First-principles data

tetragonal Ni9Mn2Sb (P4/mmm), Pb_Sb, substituted fraction x = 1/4 | PBEsol | unit-cell edge length a: 3.589 Å | cell parameter along the c axis: 10.62 Å | average distance from the dopant site to its 12 nearest neighbors: 2.618 Å | lattice volume change on a per-atom basis: 0.496 %
trigonal Ga2InPSb2 (P3m1), Zn_Ga (site 1 of 4), substituted fraction x = 1/12 | r2SCAN | unit-cell edge length a: 4.237 Å | cell parameter along the c axis: 21.40 Å | average distance from the dopant site to its 4 nearest neighbors: 2.528 Å | lattice volume change on a per-atom basis: -0.694 %
BaSr2Cu (R3m), Na substituting for Sr (site 1 of 2), 1 in 14 | r2SCAN | unit-cell edge length a: 4.448 Å | cell parameter along the c axis: 32.41 Å | average distance from the dopant site to its 3 nearest neighbors: 2.978 Å | lattice volume change on a per-atom basis: -1.496 %
TaAs2 (C2/m), Al substituting for As (8-fold site), 1 in 32 | r2SCAN | unit-cell edge length a: 9.378 Å | unit-cell edge length b: 3.412 Å | cell parameter along the c axis: 7.821 Å | average distance from the dopant site to its 8 nearest neighbors: 2.900 Å | lattice volume change on a per-atom basis: 0.029 %